Computed values

PET-MAD-S 1.6 (machine-learned potential) gives Nb$_{2}$WMo (Fm-3m, no. 225) (remark: without LO-TO splitting) a highest zone-center phonon frequency of 200 cm⁻¹.